aqueous reaction Si(OH)3-NH2 + OH⁻ (Si–N scission, SiN_x cluster model), 1 M etchant, 2 more waters treated explicitly, associative channel by r²SCAN-D4/SMD//B3LYP-D4 (remark: this method missed its lab check; ωB97M-V's Si-N barriers are far below those from measured etch rates) -> Gibbs energy of activation at 25 °C taken as the largest increase from the reactants or any preceding minimum 46.0 kJ mol⁻¹, log10 k (Eyring, per bond, k in s⁻¹, 25 °C, 1 M etchant) 4.7
Al2Au (Fm-3m, cubic), vacancy-assisted W migration, replacing aluminum, with an aluminum-site vacancy as its partner by r²SCAN (remark: this method missed its lab check) -> diffusion activation energy at constant vacancy concentration 1.41 eV
CuAu-I ordered GaInAs2, Re replacing Ga, q = 0, mostly random alloy modeled by alternating In/Ga (001) layers by r²SCAN (remark: such values missed their lab check, which had only other elements; one k-point can split like atoms by about 0.3 eV) -> initial-state contribution to the Ga 2p XPS binding-energy shift from the pristine crystal, averaged over 4 atoms 4.1 Å from the defect centre -0.07 eV, initial-state contribution to the In 3d XPS binding-energy shift from the pristine crystal, averaged over 7 atoms 4.2 Å from the defect centre -0.04 eV
RuSi (Pm-3m), Cr on Si's site by r²SCAN -> Cr Bader charge 0.95 e, Cr magnetic moment 2.53 Bohr magnetons, relaxation volume ΔV_rel 1.0 Å^3, closest Cr-Ru contact 2.56 Å, closest Cr-Si contact 2.88 Å
Y,V-codoped polar orthorhombic HfO2 (Pca2₁) with 9.38% Y and 9.38% V on the cation sites, stress-free, single Hf26Y3V3O64 special quasirandom structure, collective polarization reversal through the Pbcm intermediate with oxygen crossing the cation planes by r²SCAN (remark: the same calculation in r2SCAN+rVV10 missed its lab check; real films switch at far lower fields) -> homogeneous-switching coercive field from the path's steepest slope, forward 16.2 MV/cm, intrinsic E_c from the steepest slope of the path (backward) 15.7 MV/cm
adsorbate-free Rh(111), Cl atom (bonded to Mo) of intact adsorbed MoCl5, adsorbed at a surface density of 1.01 × 10¹⁴ per cm² by r²SCAN ΔSCF on r²SCAN+rVV10 geometries (remark: not checked against measurements; includes a rearrangement of the slab; a charge-transfer final state, so the main line may lie higher) -> Cl 2p3/2 binding energy shift relative to Cl bonded to H in gas-phase HCl (work function of the adsorbate-free surface added) -5.01 eV, Cl 2p3/2 BE shift due to final-state effects, referenced to Cl bound to H in HCl vapor (WF of the adsorbate-free surface added to the BE) -4.07 eV
amorphous indium zinc oxide with an atomic In:Zn ratio of 1:3, O atom (bonded to 1 In and 3 Zn at 1.89 to 2.11 Å), pristine, quenched model 6 by r²SCAN with semicore states (remark: such values missed their lab check; a learned potential made the glass; the sign means little, as η is near 1) -> C_Q (e²qQ/h) of ¹⁷O 2.16 MHz
bare amorphous InGaZnO4, band of the antisymmetric C-H stretch of CH3 bonded to Al (4 modes per cell) at the reacting site before the step AlMe2* → AlMe* + Me* (earlier: AlMe3 monomer dissociates at its bond to Me), simulation cell of 1.2 nm² by rev-vdW-DF2 (remark: such values missed their lab check in r2SCAN+rVV10; one small patch, and a learned potential made the glass) -> intensity-weighted band centre (harmonic) 2978 cm^-1
amorphous Ga-Zn oxide (Ga:Zn = 1:5), O atom (bonded to 1 Ga and 3 Zn; to 1 Ga and 2 Zn without the defect; 3.08 Å from the defect) at interstitial H (charge -1; as H on metal; nearest metals Zn at 1.5 Å, Zn at 2.0 Å, Zn at 2.7 Å, Zn at 2.8 Å and Zn at 3.0 Å) by r²SCAN (remark: not checked against measurements; a learned potential made the glass; usually not the lowest form at this charge; without the cell's charged background, about 0.2 eV higher per unit of positive charge; with the core hole its sign may differ) -> initial-state chemical shift of the O 1s binding energy from its mean in the defect-free film -0.15 eV, initial-state oxygen 1s core-electron binding energy minus that of the same atom without the defect 0.07 eV
bare Au(111) substrate, ordered monolayer of the thiol C11H24OS (R-SH → RS* + ½ H2, R = 11-hydroxyundecyl), packing density 3.92 molecules/nm², 2 per supercell by optB88-vdW on rev-vdW-DF2 geometries (remark: this kind of calculation missed its lab check; without the metal adatoms that real thiolates bind; such changes were mostly too negative; noisy by about 0.05 eV; without the herringbone reconstruction) -> work function change upon coating -1.16 eV
dimerized (100) face of Si0.5Ge0.5, each dimer carrying OH on its silicon atom and H on its germanium atom, with the OH groups zigzagging from side to side along the row, O atom (in O3Ru; bonded to Ru, and to Si of the surface) of reacted RuO4 (split into O2Ru (on Ge and Si), O (on Si) and O (on Ge and Si)), adsorbed at a surface density of 0.82 × 10¹⁴ per cm² by r²SCAN on r²SCAN+rVV10 geometries (remark: one random arrangement of the alloy; other products may be lower; less sure, as electrons probably drifted into a level that the hole pulls down) -> q_Bader(O) with the core hole (hole charge included) -0.81 e, adsorbate's uptake of Bader electrons in response to core ionisation (overstates the charge transfer) 0.44
the reaction chd* → cyclo[CH2CHCHCHCHCH]* + H* on Mo(110) precovered with 5.3 Br per nm², 1.12 nm² cell, chd: 1,3-cyclohexadiene by harmonic transition-state theory on optB88-vdW//rev-vdW-DF2 (remark: the same calculation in rev-vdW-DF2 missed its lab check on clean surfaces' barriers; the layer rearranges into a higher form than its reference, and a lower one may exist; may be too fast, as any rise to the separated fragments isn't counted) -> log10 of the forward rate coefficient in s⁻¹ at 200 °C 11.2, log10 of the forward rate coefficient in s⁻¹ at 300 °C 11.6, log10 of the forward rate coefficient in s⁻¹ at 400 °C 11.9
α-quartz SiO2(0001), fully dehydroxylated, Si–O–Si bridged, etch step (*O)3SiF + HF(g) → (*O)2SiF2 + *OH (HF breaking the Si-O back bond; once the site has reacted with 1 HF), in-plane cell area of 1.44 nm² by HSE06-D3(BJ)//r²SCAN+rVV10 with a CCSD(T) cluster correction (remark: not checked against measurements) -> energy of adsorption before reaction (negative = favourable) -0.27 eV, reaction energy from separated reactants to product 0.27 eV
GaN (wurtzite), Ca content 25% and Nb content 12.5% of cation sites, zero pressure, single Ga30Ca12Nb6N48 SQS realization, lowest switching path found with all atoms free to move independently, 48 f.u. by r²SCAN+rVV10 -> V_TS per cation 26.77 Å^3, c/a ratio in the transition-state geometry 1.637, calculated band-gap energy (at the transition state) 1.5 eV
otherwise adsorbate-free GaP(110), reaction PH3(g) + CH3* → PH2* + CH4(g) (exchange with a surface group; the molecule's H atom bonds to the surface group's C atom, and the rest of the molecule stays on the surface) at a surface Ga atom, adsorbate on an adjacent P: H, cell area: 1.25 nm² by transition-state theory on RPBE//r²SCAN+rVV10 (remark: not checked against measurements) -> decadic logarithm of the rate of passage over the barrier (s⁻¹ per empty site) starting from gas at 1 Torr and 400 °C -5.8, decadic logarithm of the rate of passage over the barrier (s⁻¹ per empty site) starting from gas at 1 Torr and 550 °C -4.5, decadic logarithm of the rate of passage over the barrier (s⁻¹ per empty site) starting from gas at 1 Torr and 700 °C -3.5
amorphous gallium zinc oxide with an atomic Ga:Zn ratio of 2:1, O atom (neighbours Ga at 1.90 Å (which has 4 O), Ga at 1.91 Å (4 O), Ga at 1.93 Å (4 O); 2.78 Å from the defect) at an O vacancy (charge 0; the missing O was bonded to 2 Ga and 1 Zn; nearest metals Ga at 1.7 Å, Zn at 1.7 Å, Ga at 2.4 Å, Ga at 3.2 Å and Ga at 3.5 Å) by HSE06 on r²SCAN geometries (remark: such values missed their lab check; a learned potential made the glass) -> C_Q (e²qQ/h) of ¹⁷O 6.33 MHz, EFG tensor asymmetry 0.15
luzonite Ga3AlAs4 (P-43m), interstitial Ta, an ordered alloy by DD-RSH-CAM (remark: a lower state may be missing; this method missed its lab check on levels) -> zero-phonon transition energy for hole capture by the q = +1 defect 0.95 eV, Franck-Condon shift d_FC for capture of a hole by a center of charge +1 0.15 eV, ⟨ħω⟩ (h⁺ capture, initial q = +1) 24 meV, Huang–Rhys factor (lower bound) for hole capture in the +1 charge state 6.4, classical barrier height E_b for nonradiative h⁺ capture at q = +1 1.05 eV, photoluminescence peak energy for radiative recombination of a valence-band hole with the defect in charge state +1 0.80 eV
amorphous In-Zn oxide (In:Zn = 1:2), nearest metal to an H on metal at an O vacancy holding one H (charge +1) by r²SCAN (remark: such values missed their lab check; a learned potential made the glass; some sites include a lasting rearrangement of the glass) -> mean absolute ⁶⁷Zn quadrupolar coupling constant C_Q over 18 sites where that atom is Zn 18.6 MHz, smallest absolute ⁶⁷Zn NQCC (C_Q) of 18 sites with Zn in that position 7.6 MHz, highest absolute value of C_Q(⁶⁷Zn) across 18 Zn-occupied sites 29.0 MHz, 1σ spread in the magnitude of C_Q(⁶⁷Zn) across 18 Zn sites 6.1 MHz
Si2=N• dangling bond near the Si3N4/polar Al0.25Ga0.75N interfaces, 2.6 Å into amorphous Si3N4 from interface 2 (N face, (000-1), of Al0.25Ga0.75N) by TASK (remark: one site in one model; shallow levels aren't counted) -> lowest-energy charge state with the Fermi level at the Al0.25Ga0.75N valence band edge 1 e, stable defect charge state at E_F = E_C of Al0.25Ga0.75N -1 e
4H-SiC, complex of Ga replacing Si and Cl replacing C, 4H polytype, charge 0, Cs symmetry, atom: the defect's Cl, with 3 Si and 1 Ga as neighbours by RPBE at r²SCAN's lattice -> Einstein frequency along the stiffest axis (all other atoms fixed, 96-site supercell, single k-point) 296 cm^-1
Ge(001)-(2×1):Cl, reaction P(SiH3)3(g) + Cl* → P(SiH3)2* + SiH3Cl(g) (exchange with a surface group; the two bonds swap partners) at a surface Ge atom, surface supercell of 2.56 nm² by ωB97M-V//r²SCAN+rVV10 with a CCSD(T) cluster correction (remark: not checked against measurements) -> E_rxn (separated products vs. separated reactants) -0.83 eV, E_rxn with the gaseous product still adsorbed, relative to the separated reactants -0.80 eV
shorted thin-film capacitor of wurtzite-structured Al0.67Sc0.33N(0001) with Ir-terminated IrAl(001) as top and bottom electrodes, 8 cation planes thick, ordered alloy with zigzag chains of the rarer cation, CsCl-type IrAl strained to fit the film, abrupt single-domain model, polarized from bottom to top, with one N moved from the film's outermost layer into the electrode at the top interface, one per 83 Å², neutral cell, planes counted from the interface that the polarization points away from by r²SCAN+rVV10 (remark: not checked against measurements; the electrode is strained by up to 5.7%) -> plane-resolved DOS at E = E_F in cation plane no. 1 0.023 per eV per cation, plane-resolved DOS at E = E_F in cation plane no. 2 0.0025 per eV per cation, plane-resolved DOS at E = E_F in cation plane no. 3 0.00030 per eV per cation, plane-resolved DOS at E = E_F in cation plane no. 4 7.1e-05 per eV per cation, plane-resolved DOS at E = E_F in cation plane no. 5 0.00016 per eV per cation, plane-resolved DOS at E = E_F in cation plane no. 6 0.0014 per eV per cation
cubic Y2O3 (Ia-3, cubic), complex of an interstitial H atom and Al replacing Y, charge 0, spin 1/2, on the Y site with 6 O at a mean 2.28 Å, about C1 symmetry, nucleus: O with 4 Y at 2.23 to 2.31 Å and 1 H at 2.49 Å, 2.49 Å from the atom with the most spin by HSE06 (remark: this charge is never the stable one) -> principal component of A(¹⁷O) with the smallest absolute value -4.49 MHz, ¹⁷O A-tensor eigenvalue of intermediate magnitude -4.59 MHz, ¹⁷O HFC principal value A_ii (greatest in magnitude) -22.0 MHz, core contribution to the ¹⁷O Fermi contact term 4.68 MHz
clean (2×2)-reconstructed InN(000-1) with indium adatoms, reaction Ga(CH3)3(g) → Ga(CH3)2* + CH3* (dissociative adsorption; Ga(CH3)2 goes to the N rest atom and CH3 to the In adatom) at an adatom and the nearest rest atom (bare In and bare N), surface supercell of 1.30 nm² by r²SCAN+rVV10 -> length of the newly formed Ga-N bond in the product 1.87 Å, length of the newly formed C-In bond in the product 2.15 Å
EtSH adsorbed on fluorinated anatase TiO2(001), with 4.7 terminal F per nm², molecular adsorption, coverage 0.78 nm⁻² by r²SCAN+rVV10 (remark: not checked against measurements; the real surface's reconstruction is left out) -> ΔE_ads (negative means binding) -0.97 eV
amorphous Si2N2O with surface densities of 1.7 NH2, 3.4 OH and 3.4 NH per nm², C atom (in CF2; bonded to 2 F, and to N and Si of the surface) of reacted CF2 (inserted into a surface Si-N bond), adsorbed at a surface density of 0.85 × 10¹⁴ per cm² by r²SCAN ΔSCF on r²SCAN+rVV10 geometries (remark: its lab check passed, but had no case like this; one small patch, and a learned potential made the glass; the surface is metastable, as it has a lower form; other products may be lower) -> E_B(C 1s) (adsorbate-free surface E_vac = 0, calibrated to one experimental line) 293.98 eV
reaction SiH2I2* → SiH2I* + I* on Si-terminated IrSi(011) (axes b < a < c) precovered with 2.5 CH2CHCH2 per nm², A = 1.57 nm² by rev-vdW-DF2 (remark: this method missed its lab check on clean surfaces' barriers; the saddle is mainly another motion than the bond's breaking; it binds differently on the clean surface; the clean surface's value is doubtful) -> ΔΔE_TS (covered − clean, each vs. gas phase) 0.81 eV
3-atom iron cluster on the (111) surface of silicon, each top Si atom capped by one H, putative ground state, reactive adsorption included by PBEsol (remark: the same calculation in r2SCAN+rVV10 missed its lab check; an atom lies within the surface; the lowest form lies wholly beneath the top layer; it reacts with the surface, and a lower structure may well be missing) -> cluster binding energy per atom vs. separated adatoms on the surface (positive = bound) 0.33 eV, formation energy per atom with respect to bulk metal 0.98 eV, E_bind per atom, free-atom reference (positive = stable) 4.68 eV
rs-ZnO with 8.33 cation% Na and 8.33 cation% Ga, fully relaxed Zn40Na4Ga4O48 supercell, one special quasi-random structure by r²SCAN+rVV10 -> effective CN of O 5.8, mean interatomic distance from O to its bonded neighbors 2.119 Å
rock-salt MgO, P replacing O, dopant-favourable growth limit, (Δμ_P, Δμ_O) = (-0.18, -4.7) eV with respect to the elements by r²SCAN with HSE06 band edges (remark: an unsure finite-size correction; not checked against measurements) -> formation energy (charge +7, Fermi level at VBM) -2.91 eV
a-MgSiO3, reaction Si-O + H2 → Si-H + H-O of one molecule with one Si-O bond, for one 1.56 Å Si–O bond chosen for a low-energy transition state, attacked Si bonded to 4 O, leaving O bonded to 1 Si and 1 Mg with a bond angle of 144° by r²SCAN+rVV10 (remark: not checked against measurements; a learned potential made the glass; the search is unsure in glasses with a metal) -> relative energy ΔE of the reactant complex (free gas + empty glass = 0) -0.14 eV
non-defective Si–O bond near the monoclinic HfO2(001)/amorphous SiO2 interface, 0.6 Å into the amorphous SiO2 from interface 1, total charge 0, reaction: Si-O + HCl → Si-Cl + H-O by HISS (remark: one path at one site in one model; the bonds that change differ from those named; an end point may not be fully relaxed; not checked against measurements) -> relative energy of the initial state (zero: separated neutral site and HCl gas molecule) 0.09 eV, transition-state energy relative to the isolated neutral site and gas-phase HCl 2.39 eV, FS energy referenced to the separated reactants, neutral site and gas-phase HCl 1.55 eV